First-principles data

crystal; space group; system; functional; result
Sr₂CoP₂O₈; P2₁/c; -; r2SCAN+U; calculated lowest direct bandgap 3.81 eV
ZrTl; P4/mmm; -; r2SCAN meta-GGA; calculated band-gap energy (incl. SOC) 0.00 eV
Zn₉Pt₂Ba; I4₁/amd; -; r2SCAN meta-GGA; "reflectivity for light of wavelength 450 nm 57 %; reflectivity for light of wavelength 550 nm 60 %; reflectivity for light of wavelength 633 nm 65 %; reflectivity for light of wavelength 650 nm 65 %"
Yb2MgS4; Fd-3m; -; r2SCAN meta-GGA; "m*_DOS (electrons) 7.7 m0; effective density of states at the conduction band edge at room temperature 5.4e+20 per cm³; energy difference from the first conduction band to the next with the same spin 0.00 eV; mh* 2.3 m0; hole density-of-states effective mass 1.8 m0; effective density of states in the valence band at room temperature 6.3e+19 per cm³"
AlPtRuSc; F4̄3m; -; r2SCAN meta-GGA; "ε″ (interband, 3 eV) 13; ε″ (interband, 5 eV) 14"
Ba5AuIn4; P4/mmm; -; r2SCAN meta-GGA; "mean Bader basin volume V_Bader of Ba 30.6 Å^3; mean Bader basin volume V_Bader of Au 39.9 Å^3; mean Bader basin volume V_Bader of In 44.8 Å^3"
Ta2Ni3Si; P63/mmc; -; r2SCAN meta-GGA; "site-averaged Ta spin moment (incl. induced contributions) 0.65 μ_B; site-averaged Ni spin moment (incl. induced contributions) 0.52 μ_B"
Ga₂InZn₆; P4/mmm; -; r2SCAN meta-GGA; N(EF) 0.28 per eV per atom
ZnMnZr₂; P4/mmm; -; r2SCAN meta-GGA; "main component Vzz of the EFG tensor at Zr -0.06 ×10²¹ V/m²; (Vxx − Vyy)/Vzz at the Zr site 0.00; absolute value of the nuclear quadrupole coupling constant of zirconium 0.242 MHz; maximum zirconium nuclear quadrupole resonance (NQR) frequency 0.073 MHz; main component Vzz of the EFG tensor at Mn -0.31 ×10²¹ V/m²; (Vxx − Vyy)/Vzz at the Mn site 0.00"
RbGdHgS3; Cmcm; -; r2SCAN+rVV10; "hole effective mass along the b axis 1.2 m0; hole eff. mass (a direction) 1.4 m0; c-axis hole mass mh,c 2.6 m0"
ZnAgSc₂; Fm3̄m; -; r2SCAN meta-GGA; "reflectivity for light of wavelength 450 nm 43 %; reflectivity for light of wavelength 550 nm 39 %; reflectivity for light of wavelength 633 nm 44 %; reflectivity for light of wavelength 650 nm 44 %"
CrIn₂KF₆; Pnnm; -; r2SCAN+U; "hole eff. mass (a direction) 2.2 m0; c-axis hole mass mh,c 4.2 m0; hole effective mass along the b axis 4.4 m0"
Hf2ZrGeO8; I-42m; -; r2SCAN meta-GGA; average electron effective mass 5.40 m0
Y₂S; P4/nmm; -; r2SCAN+rVV10; calculated Eg 0.00 eV
K4La3PuTe8; R-3m; -; r2SCAN+rVV10; electron effective mass in the ab plane 7.9 m0
OsBa₃O₆; P1̄; -; r2SCAN meta-GGA; "barium 5d density of states at the Fermi energy per eV per barium atom 0.063; osmium 5d density of states at the Fermi energy per eV per osmium atom 1.14; oxygen 2p density of states at the Fermi energy per eV per oxygen atom 0.18"
TiAg₂O₃; C2/c; -; r2SCAN meta-GGA; "hole eff. mass (4° from c) 2.2 m0; mh at 4° to the (100) plane normal 7.3 m0; hole effective mass along the b axis 7.7 m0"
Pt₃RuLa₂P₄; P4̄m2; -; r2SCAN meta-GGA; magnetic moment per atom 0.00 μB/atom
Mg₆Cs₇F₁₉; C2/m; -; r2SCAN meta-GGA; "mean net atomic charge of Cs from Bader analysis 0.92 e; mean net atomic charge of Mg from Bader analysis 1.79 e; mean net atomic charge of F from Bader analysis -0.90 e"
WCrLa₃O₆S₃; P6₃/m; -; r2SCAN shifted to the HSE06 gap; "ordinary refractive index at 589 nm 2.58; c-axis refractive index at 589 nm 2.74"
SnRu₂NiSc₄; R3̄m; 99Ru Mössbauer spectrum; r2SCAN meta-GGA; "δ(Ru) relative to metallic Ru -0.03 mm/s; quadrupole coupling eQV_zz at the Ru site -0.05 mm/s; main component Vzz of the EFG tensor at Ru -0.65 ×10²¹ V/m²; (Vxx − Vyy)/Vzz at the Ru site 0.00"
NbHfMg₂N₄; P2/m; -; r2SCAN meta-GGA; "bare plasma frequency ωpl 4.02 eV; square root of the mean-square Fermi velocity 5.54 ×10⁵ m/s; interconnect figure of merit ρλ 17.4 ×10⁻¹⁶ Ω m²; lowest plasma frequency ωp 2.92 eV; ħω_p (max) 4.88 eV; resistivity × MFP along the best axis 12.1 ×10⁻¹⁶ Ω m²"
CuMn4PaS8; R3m; -; r2SCAN meta-GGA; magnetic moment per atom 0.57 μB/atom
Mn₂Sc₃Si₃; Cmcm; -; r2SCAN meta-GGA; magnetic moment per atom 0.00 μB/atom
Ag7Au5; Pmm2; -; r2SCAN meta-GGA; "L* value 95; a* -8; CIELAB b* 33; chroma C* 34"
Cs2MnI2Cl2; C2/m; -; r2SCAN+U+rVV10; "hole effective mass along the b axis 1.4 m0; mh at 4° to the (100) plane normal 4.7 m0; hole eff. mass (4° from c) 9.8 m0"
NHS₇; Pnma; -; r2SCAN meta-GGA; r2SCAN band gap without spin-orbit coupling 2.83 eV
PtNi₂Cs₂Se₄; Fmmm; -; r2SCAN+rVV10; "absolute value of the nuclear quadrupole coupling constant of nickel 50.9 MHz; maximum nickel nuclear quadrupole resonance (NQR) frequency 25.9 MHz; main component Vzz of the EFG tensor at Se 7.12 ×10²¹ V/m²; (Vxx − Vyy)/Vzz at the Se site 0.44"
SnMgSiO₅; C2/c; -; r2SCAN meta-GGA; average electron effective mass 0.39 m0
Na2PuZr2Te6; C2/m; -; r2SCAN+rVV10; magnetic moment per atom 0.00 μB/atom
AlIrZr₄; I422; -; r2SCAN meta-GGA; "width of the hyperbolic region 0.00 eV; average interband ε₂ between 800 and 2500 nm 65"
PtNi₈Si₄B₂; I4̄2m; -; r2SCAN meta-GGA; calculated Eg 0.00 eV